At the r2SCAN+rVV10 level, C6H6 adsorbed on amorphous Si3N4 surface with 4.3 NH2 nm⁻² and 4.3 NH nm⁻² (cell footprint 1.16 nm²) (remark: not checked against measurements; one patch of a glass that a learned potential made; the slab has a lower form) shows an adsorption energy of the intact molecule, negative when bound of -0.53 eV.
At the optB88-vdW//r2SCAN+rVV10 level, MoO2Cl2 adsorbed on a full inhibitor layer of pinacolborane (bound by HBpin + H* → BC6H12O2* + H2; 2.8 per nm²) on amorphous SiO2 with 4.1×10¹⁴ OH/cm² (cell footprint 1.45 nm²) (remark: not checked against measurements; one patch of a glass that a learned potential made; the reference layer relaxed to a lower form; the slab has a lower form) shows an adsorption energy of the intact molecule, negative when bound of -0.60 eV.
At the optB88-vdW//r2SCAN+rVV10 level, MoCl5 adsorbed on a full inhibitor layer of thiophene (bound by thiophene → C4H4S*; 2.7 per nm²) on bare W(110) (1.48 nm² cell) (remark: not checked against measurements; the adsorbed precursor is ionized, so this holds only at about one per cell) shows an adsorption energy of the intact molecule, negative when bound of -1.72 eV.
According to rev-vdW-DF2//r2SCAN+rVV10, bis(ethylcyclopentadienyl)ruthenium adsorbed on a full inhibitor layer of benzenethiol (bound by PhSH → C6H5S* + ½ H2; 2.8 per nm²), less one molecule per cell, on clean TiN (100) facet (cell footprint 1.78 nm²) (remark: not checked against measurements; its electronic state is in doubt) has an adsorption energy of the intact molecule, negative when bound of -0.78 eV.